Calculations on a Ta–Y defect pair (Ta_Hf–Y_Hf) in monoclinic HfO₂ (charge -1, spin 1/2, about C1 symmetry, nucleus: O with 3 Hf at 2.11 to 2.28 Å and 1 Ta at 2.21 Å, 2.21 Å from the atom with the most spin) with PBEsol on HSE06 geometries (remark: the sign means little, as η is near 1) yield a quadrupole coupling eQVzz/h of ¹⁷O of -1.24 MHz.

With HSE06 on r²SCAN geometries, we obtain for an extra Ti atom in porous organosilicate glass (SiCOH) with two methyl groups to three Si (in charge state 0, mean value across supercells) (remark: not checked against measurements; the glass is a bond-switching model; charge or spin leaves the guest in some cells; a lower path may be missing; a saddle is unconfirmed) a barrier to migrate 10 Å from its lowest site of 2.95 eV.

Calculations on P at a vacancy trap on the Si sublattice of WSi₂ [I4/mmm] (P coordination: 5 W + 9 Si) with PBEsol on rescaled r²SCAN geometries (remark: not checked against measurements) yield a binding energy of interstitial P to the vacancy (positive if they attract, without zero-point energy) of 8.22 eV and a binding energy of interstitial P to the vacancy (positive if they attract, with zero-point energy from r2SCAN) of 8.24 eV.

Calculations on zb-Al₀.₇₅Sc₀.₂₅N:Mg,Si with Mg on 2.08% and Si on 2.08% of cation sites (relaxed lattice parameters and positions (zero stress), one Al₃₄Sc₁₂SiMgN₄₈ SQS, no configurational averaging) with HSE06 on r²SCAN+rVV10 geometries (remark: not checked against measurements) yield a highest filled level relative to the wurtzite phase's (aligned at the anions) of 0.08 eV and a lowest empty level relative to the wurtzite phase's (aligned at the anions) of -0.87 eV.

Calculations on Si in place of C close to the boundary between the SiO₂ film and the 4H-SiC(11̄00) substrate (in 4H-SiC, 2.1 Å from interface 2, site coordinated by 4 Si) with HSE (remark: one site in one model; one charge is only metastable; includes a wider rearrangement of the stack; its depth differs with its charge; this method missed its lab check) yield a transition level above valence band of 4H-SiC (+3/+2) of -0.08 eV, a transition level below conduction band of 4H-SiC (+3/+2) of 3.21 eV, a transition level above valence band of amorphous SiO2 (+3/+2) of 2.42 eV and a transition level below conduction band of amorphous SiO2 (+3/+2) of 5.06 eV.

Calculations on an O atom (bonded to 1 In and 3 Zn; 2.79 Å from the defect) at an O vacancy with one H 2.4 Å away (charge -1; as H on metal; the missing O was bonded to 1 In and 3 Zn; the metals nearest to the vacant site are In at 1.7 Å, Zn at 1.8 Å, Zn at 2.0 Å, Zn at 2.3 Å and In at 3.3 Å) in amorphous InZnO_x (In/Zn = 1/3) with LAK on r²SCAN geometries (remark: such values missed their lab check; a learned potential made the glass; it may ionize in a larger cell; metals trap two of the electrons, and in HSE06 such forms are almost never as stable as charge +1) yield a quadrupole coupling C_Q of ¹⁷O of 4.62 MHz.

Calculations on B(ads) on Mo(321) predosed with B to 16.2 atoms per nm² (slab cell with a surface area of 1.11 nm²) with rev-vdW-DF2 (remark: this method missed its lab check on clean surfaces; the search may have missed a lower arrangement of the layer) yield a formation energy (against BH3(g) and H2(g)) of -1.14 eV and a change in adsorption energy from the clean surface (positive if weaker) of 0.20 eV.

Calculations on the reactant complex (RC) of the silylation IrCl₃(g) + SiH₂Cl₂(g) → Ir(SiHCl₂)Cl₂(g) + HCl(g) (total spin 1) with PW6B95-D3(BJ)//ωB97X-D3(BJ) (remark: not checked against measurements; strong spin-orbit coupling is left out) yield an enthalpy at 298 K relative to the separated reactants of -103.8 kJ/mol.

Calculations on the metal atom (of those within 4 Å) whose 1s level changes most at an O vacancy (charge +2) in amorphous mixed oxide of indium, gallium and zinc in the atomic proportions 3:1:1 with LAK on r²SCAN geometries (remark: such values missed their lab check, which had only other elements; a learned potential made the glass; some sites aren't minima in HSE06; some sites include a lasting rearrangement of the glass) yield a size of the quadrupole coupling C_Q of ¹¹⁵In (mean over 23 sites where that is In) of 288 MHz, a size of the quadrupole coupling C_Q of ¹¹⁵In (lowest of 23 sites where that is In) of 115 MHz, a size of the quadrupole coupling C_Q of ¹¹⁵In (highest of 23 sites where that is In) of 634 MHz, a scatter (1σ) of the size of the quadrupole coupling C_Q of ¹¹⁵In (over 23 sites where that is In) of 117 MHz, a size of the quadrupole coupling C_Q of ¹¹⁵In (mean over the 8 sites where it's bonded to 4 O) of 344 MHz and a size of the quadrupole coupling C_Q of ¹¹⁵In (mean over the 14 sites where it's bonded to 5 O) of 265 MHz.

Calculations on a B–Zr defect pair (B_Al–Zr_Al) in AlN (charge +1, atom: Zr with 5 N at 2.03 to 2.86 Å, part of the defect) with HSE06 ΔSCF on r²SCAN geometries (remark: such values missed their lab check, which had only other elements) yield a core-level Zr 3d binding-energy shift (relative to Zr on Al's site at charge +1) of -0.02 eV.

With r²SCAN with HSE06 band edges, we obtain for a Bi atom occupying a Ge lattice site (Bi_Ge) in alpha-quartz GeO₂ [P3₁21] (remark: spin-orbit coupling matters here, and is left out; the host's gap may be too narrow; this method missed its lab check) a transition level above valence band (+1/0) of 2.32 eV, a transition level below conduction band (+1/0) of 3.16 eV, a transition level above valence band (0/-1) of 3.05 eV and a transition level below conduction band (0/-1) of 2.43 eV.

With rev-vdW-DF2, we obtain for CH₃CH(CH₃)C(CH₃)CH₃ on Al/Ru-terminated RuAl(110) (remark: some starts fell apart, so it may be short-lived) a shortest bond from adsorbate C to surface Ru of 2.25 Å, a shortest bond from adsorbate H to surface Ru of 1.74 Å, a longest C-C bond length within the adsorbate of 1.54 Å and a C-H bond length within the adsorbate of 1.29 Å.

Calculations on a Hf–Sn defect pair (Hf_Si–Sn_Si) in α-quartz SiO₂ (charge +1, spin 1/2, about C1 symmetry, nucleus: O with 1 Si at 1.62 Å and 1 Hf at 1.92 Å, 2.56 Å from the atom with the most spin) with r²SCAN on HSE06 geometries (remark: in a test radical the isotropic part was over 25% off the all-electron value) yield an isotropic ¹⁷O hyperfine coupling a of -18.9 MHz and an axial ¹⁷O hyperfine coupling b (A∥ = a + 2b) of -10.8 MHz.

With DD-PBE0 on HSE06 geometries, we obtain for an Y–vacancy defect pair (Y_Zr–V_O) in monoclinic ZrO₂ (charge 0, spin 1/2, on the O site with 3 Zr at a mean 2.09 Å, about C1 symmetry, nucleus: Zr with 6 O at 2.05 to 2.27 Å, 3.49 Å from the atom with the most spin) (remark: hardly checked against measurements for such a metal; the orbital term is left out, and may be large; the isotropic part lacks core polarization) an axial ⁹¹Zr hyperfine coupling b (A∥ = a + 2b) of -11.6 MHz.

With LAK on r²SCAN geometries, we obtain for an O atom (bonded to 3 Ga; 3.74 Å from the defect) at interstitial H (charge +1; as a hydroxyl; nearest metals Ga at 2.3 Å, Ga at 2.5 Å, Ga at 2.6 Å, Ga at 2.7 Å and Ga at 2.9 Å) in amorphous InGaO_x (In/Ga = 1/5) (remark: such values missed their lab check; a learned potential made the glass) a quadrupole coupling C_Q of ¹⁷O of 3.02 MHz.

Calculations on a Cl atom (bonded to 3 Cu of the surface) of the adsorbed product of the step TaCl5 → TaCl4* + Cl* on clean Cu(111) surface (adsorption density 1.14 nm⁻²) with PBEsol ΔSCF on r²SCAN+rVV10 geometries (remark: not checked against measurements; the product may have lower forms) yield a core-level Cl 2p3/2 binding-energy shift (relative to Cl bonded to Ta in gaseous TaCl5, a mean over 5 such atoms, after adding the adsorbate-free surface's work function) of -2.67 eV.

Calculations on the Mo interstitial (Moᵢ) in Ga₇AlAs₈ [F4̄3m] (alloy with an ordered atomic arrangement) with r²SCAN (remark: the spin is unsure; a lower state may be missing) yield a unpaired electrons (charge +2) of 2, a unpaired electrons (charge +1) of 1, a unpaired electrons (charge 0) of 0.0, a local moment on the Mo atom (charge +2, in its PAW sphere) of 1.42 μB and a local moment on the Mo atom (charge +1, in its PAW sphere) of 0.70 μB.

With PBEsol (partly with r²SCAN force constants) + T-matrix and Boltzmann transport, we obtain for a Cu atom occupying a Si lattice site (Cu_Si) in 4H-SiC [P6₃mc] (4H phase, 1×10²⁰ cm⁻³ defects on Si h sites, charge state -2, 1 unpaired spin each, without free-carrier scattering, orientationally averaged) (remark: the same calculation in r2SCAN missed its lab check on dopants that give free carriers; leaves out scattering by the defect's spin or reorientation; rough, as its electronic state depends on the k-points; sensitive to a small gap between the defect's levels) a lattice thermal conductivity at 300 K (with only the defect's mass change) of 247 W/(m K).

With HSE06 ΔSCF on r²SCAN geometries, we obtain for Al on Sc's site next to F on O's site in cubic Sc2O3 [Ia-3] (charge -1, on the Sc site with 6 O at 2.12 Å, atom: F with 1 Al at 1.94 Å, 3 Sc at 2.19 to 2.32 Å and 1 O at 2.49 Å, part of the defect) (remark: such values missed their lab check, which had only other elements) a core-level F 1s binding-energy shift (relative to F on O's site at charge +1) of -0.94 eV.

Calculations on the reaction SiH3Cl* → SiH3* + Cl* on Si-terminated MnP-type RhSi(011) (axes b < a < c) precovered with 4.4 PF3 per nm² (1.58 nm² cell) with rev-vdW-DF2 (remark: not checked against measurements; an adsorbed state may be short-lived) yield a reaction energy (each species adsorbed separately) of -0.43 eV.

With r²SCAN+rVV10, we obtain for the etch step *GaF3 + *O + HF(g) + H2O(g) → *GaF3-F + *O-H + H2O(g) (HF splitting its H-F bond over GaF3 and O, with H2O as the proton's relay) on fluorinated β-Ga2O3(010), with 2.9 terminal F and 8.7 bridging F per nm² (1.37 nm² cell) (remark: the surface is metastable, as it has a lower form) a highest occupied level of the slab (before the step, relative to vacuum) of -8.95 eV, a lowest unoccupied level of the slab (before the step, relative to vacuum) of -5.68 eV, a highest occupied level of the slab (after the step, with any gaseous product gone, relative to vacuum) of -9.42 eV and a lowest unoccupied level of the slab (after the step, with any gaseous product gone, relative to vacuum) of -6.09 eV.

With LAK ΔSCF on r²SCAN geometries, we obtain for an In atom (with a share of the trapped electrons; neighbours O at 2.10, 2.15 and 2.17 Å; nearest metal In at 2.78 Å; 1.88 Å from the defect) at an O vacancy holding one H (charge -1; as H on metal; the missing O was bonded to 3 In; nearest metals In at 1.7 Å, In at 1.9 Å, In at 2.2 Å, In at 3.3 Å and In at 3.7 Å) in amorphous In-Zn oxide (In:Zn = 2:1) (remark: not checked against measurements; a learned potential made the glass; it may ionize in a larger cell; metals trap two of the electrons, and in HSE06 such forms are almost never as stable as charge +1; without the cell's charged background, about 0.2 eV higher per unit of positive charge) a core-level In 3d binding-energy shift (relative to its element's mean in the defect-free film) of -0.24 eV.

Calculations on CH₂CCH₂ adsorbed on Si-terminated NiSi₂(111) precovered with 15.6 Ni per nm² (slab cell with a surface area of 1.15 nm²) with rev-vdW-DF2 yield a shortest bond from adsorbate C to surface Ni of 1.95 Å, a longest C-H bond length within the adsorbate of 1.10 Å and a C-C bond length within the adsorbate of 1.44 Å.

With r²SCAN on HSE06 geometries, we obtain for a Ga–Ga defect pair (Ga_Al–Ga_Al) in alpha-Al₂O₃ (charge +1, spin 1/2, about C1 symmetry, nucleus: Al with 6 O at 1.85 to 1.97 Å, 3.31 Å from the atom with the most spin) a net spin on the atom (in its Voronoi cell) of -0.001 electrons.